Calculated properties

r2SCAN meta-GGA gives the rhombohedral TiAlN2(11-20) surface (space group R-3m, rhombohedral) (5.8 Å thick film) a work function of 4.06 eV.
r2SCAN+D3(BJ) predicts that the hexagonal Mg3CuAl3Ge2(10-10) surface (space group P-62m, hexagonal) (5.8 Å thick film) (remark: doubtful) has a work function of 4.22 eV.